Formula & Space group & Case & Theory & Remark & Result \\
\hline
GaN(0001) with three Cl for every four top Ga atoms & - & top Ga atom (originally bonded to 3 N and 2 Cl) carrying 2 acnac (the surface has 2 Cl fewer; acnac = 4-iminopent-2-en-2-olate), A = 1.05 nm² per surface cell & r2SCAN+rVV10 & a state is an ion pair, not a neutral adsorbed molecule; a state may be metastable; crowded by its periodic images; the polar slab has an unscreened field & q_Bader(Ga) 1.90 e; sum of the Bader charges of the ligands -1.06 e; displacement of the Ga atom toward the vacuum 4.42 Å; number of remaining Ga–surface bonds 0 \\
GaF3(01-12) carrying one additional GaF3 formula unit & - & added Ga atom (originally bonded to 6 F) carrying 2 OCH3 (the surface has 2 F fewer), A = 2.01 nm² per surface cell & r2SCAN+rVV10 & - & q_Bader(Ga) 2.12 e; sum of the Bader charges of the ligands -1.17 e; displacement of the Ga atom toward the vacuum -0.01 Å; shortest surface bond of the Ga atom 1.96 Å; number of remaining Ga–surface bonds 3 \\
ZnMgSe2 & P-4m2 & point defect Ga_Mg, chemically ordered alloy & r2SCAN+rVV10 & - & Bader charge of the Ga atom in charge state +1 1.12 e \\
bare InAs(110) surface & - & reaction Ga (adatom) + In (top layer) → Ga (top layer) + In (adatom) (incorporation of an adatom), lateral cell area of 1.57 nm² & r2SCAN+rVV10 & - & q_Bader(Ga adatom) 0.35 e; net Bader charge of the top-layer Ga atom 0.67 e \\